formula & symmetry & case & theory & substitutional energy [eV] \\
\hline
InGa$_3$O$_6$ & Cm, No. 8 & P on the O site (site 6 of 6), 1 in 18 & DFT-PBE & 4.7 \\